Computed values

triclinic K4CrO4 (P-1) was studied in r2SCAN+U, where its effective mass of electrons equals 1.10 mₑ. cubic Cs2NaAmBr6 (Fm-3m) was studied in r2SCAN+rVV10, where its EFG tensor eigenvalue V_zz for Cs equals -0.27 ×10²¹ V/m², its Cs quadrupolar asymmetry parameter η_Q equals 0.00, its modulus of the cesium nuclear quadrupole coupling e²Qq/h equals 0.022 MHz, its position of the highest-frequency peak in the cesium NQR spectrum equals 0.005 MHz, its EFG tensor eigenvalue V_zz for Na equals -0.012 ×10²¹ V/m² and its Na quadrupolar asymmetry parameter η_Q equals 0.00. Within r2SCAN+rVV10, orthorhombic Y2ZnSb (Amm2) is found to have a reflectance at 450 nm of 38 %, a reflectance at 550 nm of 36 %, a reflectance at 633 nm of 39 % and a reflectance at 650 nm of 39 %. Within r2SCAN+U, triclinic CrTiF6 (P-1) is found to have an effective mass of holes at 37° to the c-axis of 3.9 mₑ, a hole effective mass m_h* at 37° from [010] of 21 mₑ and a m_h at 6° to the (100) plane normal of 38 mₑ.